We ran r2SCAN meta-GGA on Ag2GaAlS4 (I-4, tetragonal) and found that its lattice thermal conductivity κ_a at room temperature from r2SCAN BTE calculations is 1.04 W m-1 K-1, its lattice contribution to the thermal conductivity along b at room temperature (Boltzmann transport, r2SCAN meta-GGA) is 1.04 W m-1 K-1, its c-axis lattice thermal conductivity at room temperature from the Boltzmann transport equation with r2SCAN is 0.83 W m-1 K-1, its phonon mean-free-path at a normalised accumulated thermal conductivity of 0.5 at room temperature (Peierls–Boltzmann equation, r²SCAN) is 14.4 nm, its isotopically pure average lattice thermal conductivity at room temperature (r2SCAN, BTE) is 0.97 W m-1 K-1 and its four-phonon scattering rate of heat-carrying phonons normalized to their total rate at room temperature (Boltzmann equation, r2SCAN functional) is 32.0 %.
We ran r2SCAN meta-GGA on Mg2CdZnO4 (I-42m) and found that its lattice thermal conductivity κ_a at room temperature from r2SCAN BTE calculations is 25.45 W m-1 K-1, its lattice contribution to the thermal conductivity along b at room temperature (Boltzmann transport, r2SCAN meta-GGA) is 25.45 W m-1 K-1, its c-axis lattice thermal conductivity at room temperature from the Boltzmann transport equation with r2SCAN is 14.47 W m-1 K-1, its phonon mean-free-path at a normalised accumulated thermal conductivity of 0.5 at room temperature (Peierls–Boltzmann equation, r²SCAN) is 71.7 nm, its isotopically pure average lattice thermal conductivity at room temperature (r2SCAN, BTE) is 23.00 W m-1 K-1 and its four-phonon scattering rate of heat-carrying phonons normalized to their total rate at room temperature (Boltzmann equation, r2SCAN functional) is 6.6 %.
We ran r2SCAN meta-GGA on Ga2Si2O7 (P2_1/c, monoclinic) and found that its lattice thermal conductivity κ_a at room temperature from r2SCAN BTE calculations is 10.70 W m-1 K-1, its lattice contribution to the thermal conductivity along b at room temperature (Boltzmann transport, r2SCAN meta-GGA) is 10.48 W m-1 K-1, its c-axis lattice thermal conductivity at room temperature from the Boltzmann transport equation with r2SCAN is 9.00 W m-1 K-1, its phonon mean-free-path at a normalised accumulated thermal conductivity of 0.5 at room temperature (Peierls–Boltzmann equation, r²SCAN) is 76.8 nm, its isotopically pure average lattice thermal conductivity at room temperature (r2SCAN, BTE) is 10.27 W m-1 K-1 and its four-phonon scattering rate of heat-carrying phonons normalized to their total rate at room temperature (Boltzmann equation, r2SCAN functional) is 6.0 %.
We ran r2SCAN meta-GGA on Ba2Mg3F10 (C2/m, monoclinic) and found that its lattice thermal conductivity κ_a at room temperature from r2SCAN BTE calculations is 1.77 W m-1 K-1, its lattice contribution to the thermal conductivity along b at room temperature (Boltzmann transport, r2SCAN meta-GGA) is 1.85 W m-1 K-1, its c-axis lattice thermal conductivity at room temperature from the Boltzmann transport equation with r2SCAN is 1.43 W m-1 K-1, its phonon mean-free-path at a normalised accumulated thermal conductivity of 0.5 at room temperature (Peierls–Boltzmann equation, r²SCAN) is 9.8 nm, its isotopically pure average lattice thermal conductivity at room temperature (r2SCAN, BTE) is 1.70 W m-1 K-1 and its four-phonon scattering rate of heat-carrying phonons normalized to their total rate at room temperature (Boltzmann equation, r2SCAN functional) is 16.0 %.
We ran r2SCAN+rVV10 on zinc-blende CaSe and found that its lattice thermal conductivity κ_a at room temperature from r2SCAN BTE calculations is 6.77 W m-1 K-1, its lattice contribution to the thermal conductivity along b at room temperature (Boltzmann transport, r2SCAN meta-GGA) is 6.77 W m-1 K-1, its c-axis lattice thermal conductivity at room temperature from the Boltzmann transport equation with r2SCAN is 6.77 W m-1 K-1, its phonon mean-free-path at a normalised accumulated thermal conductivity of 0.5 at room temperature (Peierls–Boltzmann equation, r²SCAN) is 24.3 nm, its isotopically pure average lattice thermal conductivity at room temperature (r2SCAN, BTE) is 6.91 W m-1 K-1 and its four-phonon scattering rate of heat-carrying phonons normalized to their total rate at room temperature (Boltzmann equation, r2SCAN functional) is 12.9 %.
When scheelite-type KTcO4 (I41/a) is calculated with r2SCAN meta-GGA, the lattice thermal conductivity κ_a at room temperature from r2SCAN BTE calculations is 0.91 W m-1 K-1, the lattice contribution to the thermal conductivity along b at room temperature (Boltzmann transport, r2SCAN meta-GGA) is 0.91 W m-1 K-1, the c-axis lattice thermal conductivity at room temperature from the Boltzmann transport equation with r2SCAN is 0.89 W m-1 K-1, the phonon mean-free-path at a normalised accumulated thermal conductivity of 0.5 at room temperature (Peierls–Boltzmann equation, r²SCAN) is 6.3 nm, the isotopically pure average lattice thermal conductivity at room temperature (r2SCAN, BTE) is 0.90 W m-1 K-1 and the four-phonon scattering rate of heat-carrying phonons normalized to their total rate at room temperature (Boltzmann equation, r2SCAN functional) is 26.6 %.
We ran r2SCAN meta-GGA on RbCuHfTe3 (P2_1/m, monoclinic) and found that its lattice thermal conductivity κ_a at room temperature from r2SCAN BTE calculations is 0.31 W m-1 K-1, its lattice contribution to the thermal conductivity along b at room temperature (Boltzmann transport, r2SCAN meta-GGA) is 0.75 W m-1 K-1, its c-axis lattice thermal conductivity at room temperature from the Boltzmann transport equation with r2SCAN is 0.34 W m-1 K-1, its phonon mean-free-path at a normalised accumulated thermal conductivity of 0.5 at room temperature (Peierls–Boltzmann equation, r²SCAN) is 3.6 nm, its isotopically pure average lattice thermal conductivity at room temperature (r2SCAN, BTE) is 0.49 W m-1 K-1 and its four-phonon scattering rate of heat-carrying phonons normalized to their total rate at room temperature (Boltzmann equation, r2SCAN functional) is 36.4 %.
When MgSnAsP (I2_12_12_1, orthorhombic) is calculated with r2SCAN meta-GGA, the lattice thermal conductivity κ_a at room temperature from r2SCAN BTE calculations is 12.81 W m-1 K-1, the lattice contribution to the thermal conductivity along b at room temperature (Boltzmann transport, r2SCAN meta-GGA) is 13.38 W m-1 K-1, the c-axis lattice thermal conductivity at room temperature from the Boltzmann transport equation with r2SCAN is 13.88 W m-1 K-1, the phonon mean-free-path at a normalised accumulated thermal conductivity of 0.5 at room temperature (Peierls–Boltzmann equation, r²SCAN) is 217.9 nm, the isotopically pure average lattice thermal conductivity at room temperature (r2SCAN, BTE) is 13.78 W m-1 K-1 and the four-phonon contribution to the total scattering rate of heat-carrying phonons at room temperature (r2SCAN) is 8.51 %.
We ran r2SCAN meta-GGA on chalcopyrite AgGaSe2 and found that its lattice thermal conductivity κ_a at room temperature from r2SCAN BTE calculations is 0.83 W m-1 K-1, its lattice contribution to the thermal conductivity along b at room temperature (Boltzmann transport, r2SCAN meta-GGA) is 0.83 W m-1 K-1, its c-axis lattice thermal conductivity at room temperature from the Boltzmann transport equation with r2SCAN is 0.74 W m-1 K-1, its phonon mean-free-path at a normalised accumulated thermal conductivity of 0.5 at room temperature (Peierls–Boltzmann equation, r²SCAN) is 7.4 nm, its isotopically pure average lattice thermal conductivity at room temperature (r2SCAN, BTE) is 0.81 W m-1 K-1 and its four-phonon scattering rate of heat-carrying phonons normalized to their total rate at room temperature (Boltzmann equation, r2SCAN functional) is 36.1 %. In the lab, it shows a thermal conductivity of 1.1 W/(m K) (single crystal, in the basal plane) and a thermal conductivity of 1 W/(m K) (single crystal, along c).
When CsPt2S3 (R-3m, rhombohedral) is calculated with r2SCAN meta-GGA, the lattice thermal conductivity κ_a at room temperature from r2SCAN BTE calculations is 3.78 W m-1 K-1, the lattice contribution to the thermal conductivity along b at room temperature (Boltzmann transport, r2SCAN meta-GGA) is 3.78 W m-1 K-1, the c-axis lattice thermal conductivity at room temperature from the Boltzmann transport equation with r2SCAN is 0.51 W m-1 K-1, the phonon mean-free-path at a normalised accumulated thermal conductivity of 0.5 at room temperature (Peierls–Boltzmann equation, r²SCAN) is 18.1 nm, the isotopically pure average lattice thermal conductivity at room temperature (r2SCAN, BTE) is 2.73 W m-1 K-1 and the four-phonon scattering rate of heat-carrying phonons normalized to their total rate at room temperature (Boltzmann equation, r2SCAN functional) is 12.9 %.
When AgAlTe2 (I-42d, tetragonal) is calculated with r2SCAN meta-GGA, the lattice thermal conductivity κ_a at room temperature from r2SCAN BTE calculations is 1.65 W m-1 K-1, the lattice contribution to the thermal conductivity along b at room temperature (Boltzmann transport, r2SCAN meta-GGA) is 1.65 W m-1 K-1, the c-axis lattice thermal conductivity at room temperature from the Boltzmann transport equation with r2SCAN is 1.58 W m-1 K-1, the phonon mean-free-path at a normalised accumulated thermal conductivity of 0.5 at room temperature (Peierls–Boltzmann equation, r²SCAN) is 67.2 nm, the isotopically pure average lattice thermal conductivity at room temperature (r2SCAN, BTE) is 1.63 W m-1 K-1 and the four-phonon scattering rate of heat-carrying phonons normalized to their total rate at room temperature (Boltzmann equation, r2SCAN functional) is 24.0 %.
We ran r2SCAN meta-GGA on Y2CSe (R-3m, rhombohedral) (remark: without scattering by electrons) and found that its lattice thermal conductivity κ_a at room temperature from r2SCAN BTE calculations is 9.49 W m-1 K-1, its lattice contribution to the thermal conductivity along b at room temperature (Boltzmann transport, r2SCAN meta-GGA) is 9.49 W m-1 K-1, its c-axis lattice thermal conductivity at room temperature from the Boltzmann transport equation with r2SCAN is 9.80 W m-1 K-1, its isotopically pure average lattice thermal conductivity at room temperature (r2SCAN, BTE) is 9.97 W m-1 K-1 and its largest principal value of the r2SCAN BTE lattice thermal conductivity tensor at room temperature is 9.80 W m-1 K-1.